DFT results

Within r2SCAN on HSE06 geometries, a B–vacancy defect pair (BAl–VN) in wurtzite AlN (space group P6$_3$mc, No. 186) (charge +2, spin 1/2, about Cs symmetry, nucleus: N with 4 Al at 1.85 to 1.92 Å, 1.85 Å from the atom with the most spin, mean of 2 alike) (remark: in a test radical the isotropic part was over 25% off the all-electron value) is found to have a ¹⁴N isotropic hyperfine coupling constant of 6.99 MHz and a nitrogen-14 anisotropic hyperfine parameter (A∥ − a)/2 of 1.67 MHz. A B–Mg defect pair (BN–MgB) in h-BN (space group P6$_3$/mmc, No. 194) (at the measured lattice, charge +2, spin 1/2, about Cs symmetry, nucleus: N with 3 B at 1.45 to 1.49 Å, 3.11 Å from the atom with the most spin, mean of 2 alike) was studied in PBEsol on HSE06 geometries, where its ¹⁴N isotropic hyperfine coupling constant equals 0.58 MHz, its nitrogen-14 anisotropic hyperfine parameter (A∥ − a)/2 equals 1.48 MHz, its ¹⁴N NQCC equals 0.84 MHz and its Voronoi atomic spin population ρ equals 0.027 electrons.